First-principles data

- isolated I⁰–Ta⁰ atom pair, Φ = V/V_C, with V_C the bare-nucleus Coulomb repulsion, lowest electronic state found: scalar-relativistic r2SCAN (remark: not checked against measurements) screening function (0.4 Å apart) 0.0601, screening function (0.45 Å apart) 0.0467, screening function (0.5 Å apart) 0.0370, screening function (0.6 Å apart) 0.0242, screening function (0.7 Å apart) 0.0162, screening function (0.8 Å apart) 0.0109